1. otherwise pristine AlN(11-20) surface, reaction Cl* + H* → HCl(g) (recombinative desorption) at two bonded surface atoms (Al-Cl and N-H), 1.07 nm² supercell: r2SCAN+rVV10 (remark: its k-points omit Γ, so the gap may be too wide) highest occupied level of the slab (before the step, relative to vacuum) -6.22 eV, lowest unoccupied level of the slab (before the step, relative to vacuum) -2.64 eV, highest occupied level of the slab (after the step, with any gaseous product gone, relative to vacuum) -6.06 eV, lowest unoccupied level of the slab (after the step, with any gaseous product gone, relative to vacuum) -2.03 eV
2. h-boron nitride in P63/mmc, hexagonal, nitrogen on the boron site paired with a boron vacancy, at the measured lattice, charge +1, spin 1, about C2v symmetry, nucleus: B with 3 N at 1.42 to 1.44 Å, 2.5 Å from the atom with the most spin, mean of 2 alike: DD-PBE0 on HSE06 geometries isotropic ¹¹B hyperfine coupling a -1.35 MHz, axial ¹¹B hyperfine coupling b (A∥ = a + 2b) -0.57 MHz, quadrupole coupling eQVzz/h of ¹¹B 3.61 MHz, net spin on the atom (in its Voronoi cell) 0.021 electrons
3. fluorinated wurtzite ZnO(10-10) (F coverage 11.9 nm⁻²), Cl atom (bonded to 2 Zn of the surface) of reacted BCl3 (split into BCl2 (on O) and Cl (on Zn)), at a coverage of 0.75/nm²: PBEsol ΔSCF on r2SCAN+rVV10 geometries (remark: not checked against measurements; the surface is metastable, as it has a lower form; other products may be lower) core-level Cl 2p3/2 binding-energy shift (relative to Cl bonded to B in gaseous BCl3) -1.23 eV
4. a-SiO2 (normal density, bond-switching model), one HCl molecule, at one cell's bottleneck, in a ring of 9 Si and 9 O atoms, centred 1.92 Å from the nearest atom of the undisturbed glass, closest contact H to O 2.20 Å: PBE0-D3(BJ) on r2SCAN+rVV10 geometries (remark: not checked against measurements; the glass is a bond-switching model) barrier to permeation (highest point of the easiest path through the glass, relative to the free gas) 1.37 eV, barrier to diffusion (highest point of the easiest path through the glass, relative to the lowest site) 1.80 eV
5. amorphous In-Ga-O with In:Ga = 3:1, In atom (bonded to 6 O; 2.91 Å from the defect) at interstitial H (charge -1; as a hydroxyl; nearest metals Ga at 2.3 Å, In at 2.7 Å, In at 2.8 Å, In at 2.9 Å and In at 3.1 Å): LAK on r2SCAN geometries (remark: such values missed their lab check, which had only other elements; a learned potential made the glass; metals trap two of the electrons, and in HSE06 such forms are almost never as stable as charge +1; includes a lasting rearrangement of the glass) quadrupole coupling C_Q of ¹¹⁵In 173 MHz
6. Co(CO)3(NO)(ads) → Co(CO)3(ads) + NO(ads) on the Si-terminated (111) surface of CoSi2 at a CH3 precoverage of 5.4 nm⁻², surface cell area 1.12 nm²: rev-vdW-DF2 (remark: this method missed its lab check on clean surfaces' barriers; the surface itself rearranges; the clean surface's value is doubtful; it binds differently on the clean surface) energy of the transition state less that on the clean surface, both relative to the gas -0.68 eV
7. the gas-phase ligand exchange Ti(CH3)2Br2 + Al(CH3)3 → Ti(CH3)3Br + Al(CH3)2Br: collision-limit rate theory on PW6B95-D3(BJ)//ωB97X-D3(BJ) (remark: not checked against measurements; no saddle was found, and the real rate may be far lower) log10 of an upper bound on the rate constant in cm³ molecule⁻¹ s⁻¹ (100 °C, high-pressure limit) -11.7, log10 of an upper bound on the rate constant in cm³ molecule⁻¹ s⁻¹ (200 °C, high-pressure limit) -11.0, log10 of an upper bound on the rate constant in cm³ molecule⁻¹ s⁻¹ (300 °C, high-pressure limit) -10.6, log10 of an upper bound on the rate constant in cm³ molecule⁻¹ s⁻¹ (400 °C, high-pressure limit) -10.3
8. monoclinic zirconium dioxide, copper dopant on a zirconium site, overall spin moment 3 μB when the defect charge is +2, 2 μB when it is +1: DD-r2SCAN (remark: the same atoms are lower as another defect; the spin is unsure; from an extrapolated curve; such values missed their lab check) relaxation energy (charge +2, from the geometry of charge +1) 1.18 eV, Huang Rhys factor (charge +2, from the geometry of charge +1) 31
9. vitreous Zr2Al2O7, one triplet O2 molecule, most stable site in a single supercell, center 0.97 Å from the nearest unperturbed host atom, shortest guest–host distance d(O–Al) = 2.00 Å: r2SCAN+rVV10 (remark: not checked against measurements; a learned potential made the glass; bonds of the glass change; the search can miss sites where the gas takes an electron or reacts) solution energy (from the free gas, negative if bound) 1.55 eV, zero-point correction to the solution energy 0.07 eV
10. reaction Zr(MeCp)2(CH3)* → Zr(MeCp)2* + CH3* on Al-terminated D023-ZrAl3(110): optB88-vdW//rev-vdW-DF2 (remark: the same calculation in rev-vdW-DF2 missed its lab check) activation barrier from the adsorbed reactant 0.62 eV
11. amorphous InGaZnO4 generated with a cooling rate of 3 K/ps, Ga atom (bonded to 4 O; 3.86 Å from the defect) at an O vacancy with one H 3.7 Å away (charge -1; as H on metal; the missing O was bonded to 1 In, 1 Ga and 2 Zn; the metals nearest to the vacant site are Ga at 1.2 Å, Ga at 1.7 Å, Ga at 2.8 Å, Zn at 3.0 Å and In at 3.3 Å): HSE06 on r2SCAN geometries (remark: such values missed their lab check; a learned potential made the glass; it may ionize in a larger cell; metals trap two of the electrons, and in HSE06 such forms are almost never as stable as charge +1; the sign means little, as η is near 1) quadrupole coupling C_Q of ⁷¹Ga -11.2 MHz
12. interstitial oxygen in amorphous indium zinc oxide (In:Zn = 5:1): HSE06 hybrid DFT (remark: a learned potential made the glass; not checked against measurements, and a related check on crystals missed) standard deviation over sites of the transition level (0/-2) 0.14 eV
13. (1,3-cyclohexadiene)(methylcyclopentadienyl)iridium adsorbed on bare Cu(111), coverage 0.67 per nm², intact: rev-vdW-DF2 (remark: the same calculation in r2SCAN+rVV10 missed its lab check; partly dissociated, with a bond stretched by over 18%) adsorption energy (negative if bound) -0.79 eV
14. amorphous In-Ga-Zn oxide (In:Ga:Zn = 3:2:1), O atom (neighbours Ga at 1.90 Å (which has 5 O), Zn at 1.93 Å (4 O), Zn at 1.97 Å (5 O), In at 2.64 Å (5 O); 2.66 Å from the defect) at an O vacancy (charge +2; the missing O was bonded to 2 In, 1 Ga and 1 Zn; nearest metals In at 2.4 Å, In at 2.5 Å, Ga at 2.6 Å, Zn at 2.9 Å and Zn at 3.0 Å): r2SCAN meta-GGA (remark: not checked against measurements; a learned potential made the glass; without the cell's charged background, about 0.2 eV higher per unit of positive charge; with the core hole its sign may differ) initial-state O 1s binding-energy shift (relative to its element's mean in the defect-free film) 0.18 eV, initial-state O 1s binding-energy shift (relative to the same atom without the defect) 0.41 eV
15. ordered Mg0.125Zn0.875Se in F-43m, cubic, nitrogen dopant on a selenium site, site 16e of an ordered alloy, neighbours 3×Zn and 1×Mg, ⟨d⟩ = 2.47 Å: DD-RSH-CAM distance from the N atom to its nearest neighbour, Se (charge +2) 1.83 Å, displacement of the N atom from the lattice site (charge +2) 1.20 Å, distance from the N atom to its nearest neighbour, Se (charge +1) 1.97 Å, displacement of the N atom from the lattice site (charge +1) 1.18 Å, distance from the N atom to its nearest neighbour, Zn (charge 0) 1.95 Å, displacement of the N atom from the lattice site (charge 0) 0.49 Å
16. ordered Hf0.5Zr0.5O2 in Pc, monoclinic, gallium dopant on a hafnium site paired with hydrogen in an interstitial position, polar orthorhombic phase, Hf and Zr in alternate (001) planes, charge +1, spin 1/2, about C1 symmetry, nucleus: H with 1 O at 0.98 Å and 1 Zr at 2.42 Å, part of the defect, 3.43 Å from the atom with the most spin: PBEsol on HSE06 geometries (remark: a lower, rearranged state exists) isotropic ¹H hyperfine coupling a 0.03 MHz, axial ¹H hyperfine coupling b (A∥ = a + 2b) 1.54 MHz, net spin on the atom (in its Voronoi cell) 0.001 electrons
17. In-Ga-Zn oxide (amorphous, 1:2:1 metal atomic ratio), Ga atom (with a share of the trapped electrons; neighbours O at 1.94, 2.01 and 2.07 Å; nearest metal Zn at 2.46 Å; 1.85 Å from the defect) at an O vacancy holding one H (charge -1; as H on metal; the missing O was bonded to 1 In, 1 Ga and 1 Zn; nearest metals Zn at 1.7 Å, Ga at 1.9 Å, In at 2.6 Å, Ga at 3.0 Å and Ga at 3.4 Å): LAK ΔSCF on r2SCAN geometries (remark: not checked against measurements; a learned potential made the glass; it may ionize in a larger cell; metals trap two of the electrons, and in HSE06 such forms are almost never as stable as charge +1; without the cell's charged background, about 0.2 eV higher per unit of positive charge) core-level Ga 2p binding-energy shift (relative to its element's mean in the defect-free film) -0.70 eV
18. bilayer of ZrSSe (S-Zr-Se from the bottom) sliding from AbC AbC to AbC BcA stacking, stacking sequence read from the bottom up, capital letters denote anions: DFT-LDA (remark: not checked against measurements; the LDA lacks long-range dispersion) interlayer binding energy (in AbC AbC stacking) 13.72 meV/Å²
19. clean GaP(110) slab, etch step PF3(g) → F (on 1 Ga) + PF2 (on 1 P) (PF3 breaking its P-F bond), 1.25 nm² surface cell: HSE06-D3(BJ)//r2SCAN+rVV10 (remark: not checked against measurements) adsorption energy before reaction (negative if bound) -0.59 eV, reaction energy (from the separated reactants to the product) -0.34 eV
20. Si(111), with one CH3 on each top Si atom, one impact of a neutral 25 eV Ar atom, incident along the normal, aimed at a point 0.1 Å from the highest Si atom, on a line that passes 0.96 Å from H 2.3 Å above the top and 0.99 Å from H 2.3 Å above the top, slab at 0 K, depths below the host's highest atom, negative above it: r2SCAN molecular dynamics (remark: one trajectory, not a mean) depth of the projectile (at 112.8 fs) -3.20 Å, depth of the projectile (at 153.6 fs) -3.62 Å, depth of the projectile (at 194.1 fs) -4.07 Å, depth of the projectile (at 234.5 fs) -4.54 Å, depth of the projectile (at 275.1 fs) -5.01 Å
21. Me-amd* + O* → CH3NC(CH3)NCH2* + OH* on Co(0001), Me-amd: N,N'-dimethylacetamidinate: rev-vdW-DF2 (remark: not checked against measurements) reaction energy (each species adsorbed separately) 0.23 eV
22. polar o-ZrO2 with 3.12% of the cations replaced by Be and 1.56% of the O sites left vacant as compensation, (111) epitaxial film, biaxial strain of +2%, alloy modelled by one Zr31BeO63 SQS, spatially uniform switching by oxygen transit through the metal planes, via Pbcm: HSE06 on r2SCAN+rVV10 geometries (remark: not checked against measurements) switching barrier 202.7 meV per formula unit
23. CH2CH* → CH2* + CH* on HfSi(210) (Si-term., b < c < a): r2SCAN+rVV10//rev-vdW-DF2 (remark: not checked against measurements) reaction energy (each species adsorbed separately) -0.07 eV
24. rocksalt lead(II) sulfide, arsenic dopant on a sulfur site: r2SCAN+rVV10 with HSE06 band edges (remark: this method missed its lab check) highest stable charge 0.00 e, lowest stable charge -1 e